Computed values

orthorhombic CoCu3 (Pmmm, no. 47) by DFT-PBEsol -> longest distance from Cu to its first shell of neighbours 2.551 Å